{"formula": "Cs2Ca2H2Cl3F", "sg": "C2/m", "xc": "HSE06", "V/N [Å^3/atom]": 26.0}